{"formula": "V2MoO6", "sg": "P42/mnm", "xc": "PBEsol+U", "density of states N(E) averaged over approximately E_F ± 0.4 eV [states/eV per atom]": 0.608}
{"formula": "PdAuAgIn", "sg": "#119", "case": "(100) slab, 8.3 Å thick layer", "xc": "DFT (r2SCAN)", "density of states N(E) averaged over approximately E_F ± 0.2 eV [states/eV per atom]": 0.369}
{"formula": "Zr2AgIn", "sg": "#123", "case": "(110) slab, 6.6 Å thick layer", "xc": "DFT (PBEsol)", "surface formation energy [J/m2]": 1.55}
{"formula": "TiNi8", "sg": "#139", "case": "(101) slab, 12.7 Å thick layer", "xc": "DFT (r2SCAN)", "E_vac − E_F [eV]": 4.62}
{"formula": "Au2PdSn", "sg": "#119", "case": "(100) slab, 6.1 Å thick layer", "xc": "hybrid DFT (HSE06)", "calculated band gap [eV]": 0.00}
{"formula": "Hf2CN", "sg": "#160", "case": "silicon atom occupying a carbon lattice site, 1/7 substitution", "xc": "MS0", "remark": "doubtful: it includes the strain energy of another functional's geometry", "substitution energy [eV]": 2.27}
{"formula": "Ir3Rh", "sg": "#123", "case": "neutral iridium vacancy (next to 8 Ir and 4 Rh), 32-site supercell, μ_Ir at the Ir-rich limit", "xc": "optB86b-vdW", "remark": "doubtful: it includes the strain energy of another functional's geometry", "ΔE_f [eV]": 1.71}
{"formula": "AgZnPS4", "sg": "#82", "case": "(100) slab, 5.7 Å thick layer", "xc": "GAM", "remark": "doubtful: it includes the strain energy of another functional's geometry", "surface formation energy [J/m2]": 0.22}